With r2SCAN, we obtain for MgFeRhIr (space group F-43m) a ⟨q_Bader⟩(Mg) of 1.61 e, a ⟨q_Bader⟩(Fe) of 0.72 e, a ⟨q_Bader⟩(Rh) of -0.87 e and a ⟨q_Bader⟩(Ir) of -1.46 e.